r²SCAN+rVV10 run on Q³ α-cristobalite SiO2(101) surface (4.9 SiOH nm⁻²), loss peak (mostly the O-H stretch of weakly hydrogen-bonded OH bonded to Si; the higher in wavenumber of 2 such) in the infrared difference spectrum (after less before, reacting groups only, field normal to the surface, 20 cm-1 line width) of the step O-HfI3* + H2O → O-HfI2(OH)* + HI (earlier: HfI4 binds at O-H and loses I as HI), A_cell = 1.6 nm² (remark: not checked against measurements; the product may have lower forms) finished: IR int. loss (normalized per cell, height-matched single line) = 2.4 km/mol
r²SCAN+rVV10 run on bare molybdenum (110) substrate, loss peak (mostly the antisymmetric C-H stretch of CH3 bonded to N) in the infrared difference spectrum (after less before, reacting groups only, field normal to the surface, 20 cm-1 line width) of the step NMe2* + H* → HNMe2 (earlier: HNMe2 dissociates at a bond to H), A_cell = 1.1 nm² (remark: not checked against measurements; the product may have lower forms) finished: IR int. loss (normalized per cell, height-matched single line) = 1.1 km/mol